formula, symmetry, case, method, volume [Å³/atom]
Ge2H2Cl4, P21/c, -, PBEsol+D3, 21.0
Ti2WTa3C6, "P-3m1, no. 164", "ε_[11-20] = +0.5%, uniaxial", r2SCAN+rVV10, 10.6
MgPb5Se6, "C2/m, no. 12", -, r2SCAN, 28.1
Li2Ba7Sn2P12O40, P-1, -, HSE06, 14.9